First-principles data

Zr$_{2}$Te (No. 12), (100) slab, t$_{film}$ = 7.6 Å / LDA (remark: doubtful: it includes the strain energy of another functional's geometry) / surface energy 0.92 J/m²
MnFe7 (Cmmm), (010) surface, 5.9 Å film / r²SCAN (remark: doubtful: the cell isn't fully relaxed) / surface energy 2.35 J/m²
ThZrTiO6 (Cm), (010) surface, 3.9 Å film / GGA-PBEsol / surface energy 0.85 J/m²
CaIrO3-type magnesium metagermanate, (110) slab, t$_{film}$ = 8.1 Å / LDA (remark: doubtful: it includes the strain energy of another functional's geometry) / surface energy 1.84 J/m²
titanium orthosilicate (TiSiO$_{4}$) (No. 186), (10-10) slab, t$_{film}$ = 4.8 Å / MACE-MPA-0 (machine-learned potential) / surface energy 1.14 J/m²
BaMnAs$_{2}$O$_{8}$ (No. 12), (100) slab, t$_{film}$ = 8.1 Å / GGA-PBEsol (remark: not the ground state) / surface energy 1.06 J/m²
Nb$_{4}$W$_{3}$Mo$_{4}$ (No. 12), (110) slab, t$_{film}$ = 13.3 Å / r2SCAN+SOC (remark: doubtful: it includes the strain energy of another functional's geometry) / surface energy 3.09 J/m²
VAu (No. 11), (010) slab, t$_{film}$ = 8.2 Å / MACE-MPA-0 (machine-learned potential) (remark: doubtful) / surface energy 1.15 J/m²
In$_{2}$AlN$_{2}$As (No. 44), (100) slab, t$_{film}$ = 3.7 Å / SevenNet-0 (machine-learned potential) / surface energy 0.47 J/m²
CdZnS$_{2}$ (No. 26), (010) slab, t$_{film}$ = 20.6 Å / GGA-PBEsol / surface energy 0.44 J/m²
RbCaBrI2 (P21/m), (010) surface, 9.2 Å film / GAM (remark: doubtful: it includes the strain energy of another functional's geometry) / surface energy 0.16 J/m²
MgRh$_{2}$Al (No. 123), (110) slab, t$_{film}$ = 8.5 Å / r²SCAN / surface energy 2.06 J/m²